RPBE predicts that the Si-rich antiphase boundary on (0 0 1) with displacement vector 1/3[0 0 1] in C11b WSi2 (remark: not checked against measurements) has an areal energy of the APB, μ_Si equal to the energy per atom of elemental Si of 3.245 J/m2.